Na4AgI5 (space group R-3m) by HSE06 => formation energy -1.2 eV per atom
VCsN2 (space group Fd-3m), uniaxial strain ε = +0.5% along [110] by r²SCAN => energy relative to the unstrained cell 0.157 meV/atom, uniaxial stress, positive in tension 0.675 GPa
Fe3Ta2Zr (space group P4/mmm) by PET-OMat-S (machine-learned potential) => bulk modulus 185 GPa
Rh2RuAl4 (space group R3m), +2% biaxial strain in the (0001) plane, other dimensions held by HISS => energy relative to the unstrained cell 11.94 meV/atom, mean in-plane stress, positive in tension 6.252 GPa
Ga3Zn (space group Cmmm) by PBEsol => lattice constant a 5.791 Å, lattice constant b 8.284 Å, lattice constant c 2.816 Å, density 6.749 g/cm³, mean distance to the nearest neighbour 2.816 Å
C6H18B3Cl6N3Ge3 (space group R3c), on the lattice of C6H18B3Cl6N3Si3 by SevenNet-0+D3(BJ) (machine-learned potential) => elastic constant C44 6.27 GPa, Poisson's ratio (Hill average) 0.300
Co2PuSi2 (space group Fmmm) by PBEsol+SOC => magnetic moment 0.0 μB per atom
Li2MgSiS4 (space group I-4) by r²SCAN => electron effective mass 0.49 electron masses
SnGe3Te4 (space group R-3m) by SevenNet-0 (machine-learned potential) (remark: without LO-TO splitting) => highest zone-center phonon 162 cm⁻¹
W3Ni (space group Pm-3n) by r²SCAN => formation energy 0.2 eV per atom
germyl chloride (GeH3Cl) (space group Cmc21) by HSE06+D3 => theoretical smallest direct gap 6.280 eV
Sn4Mn4YCe2 (space group Immm) by r²SCAN (remark: doubtful) => theoretical band gap 0.0 eV
CaAs4 (space group P21/c) by HSEsol => theoretical smallest direct gap 1.435 eV, hole mass (harmonic mean over directions) 0.657 m_e
Co8TiNb2Ta (space group P3m1) by r²SCAN (remark: doubtful) => magnetic moment 1.0 μB per atom
MoW5N6 (space group P3m1), +2% equibiaxial strain in (0001) by BEEF-vdW => volume 12 Å³ per atom
Zn2HgS2Te (space group Cm), on the lattice of Cd2HgS2Te by PET-MAD-S 1.6 (machine-learned potential) => shear modulus (Hill average) 20.23 GPa, Young's modulus (Hill average) 48.20 GPa, Poisson's ratio (Hill average) 0.191, longitudinal speed of sound in a polycrystal 3.233 km/s, transverse speed of sound in a polycrystal 1.998 km/s, elastic Debye temperature 214.6 K
Zr6Ge2N (space group P-31m) by r²SCAN => density of states within about 0.2 eV of the Fermi level 0.713 states/eV per atom, shear modulus (Hill average) 31.05 GPa, Young's modulus (Hill average) 84.70 GPa, elastic constant C11 180.6 GPa, elastic constant C12 59.02 GPa, elastic constant C13 66.53 GPa
CsRbK2Sr4Bi4 (space group I4mm), +1.6% biaxial strain in the (001) plane, other dimensions held by PBEsol => electron effective mass 0.15 electron masses
BiAgPdBaSb (space group Pma2), 6 GPa by r²SCAN => volume 25 Å³ per atom
LiAs3O8 (space group C2/m), +3% (001) biaxial strain, out-of-plane dimension fixed by evGW@r2SCAN => theoretical band gap 4.4 eV
HfPo (space group P63/mmc) by TM => formation energy -0.1 eV per atom
Fe3As2O8 (space group P-1) by r²SCAN => formation energy -1.4 eV per atom
MgLi2SiS2Se2 (space group Fmm2) by HSE06 => theoretical band gap 3.5 eV
cadmium metasilicate (CdSiO3) (space group P21/c), uniaxial strain ε = -2% along [010] by r²SCAN => energy relative to the unstrained cell 2.774 meV/atom, uniaxial stress, positive in tension -3.487 GPa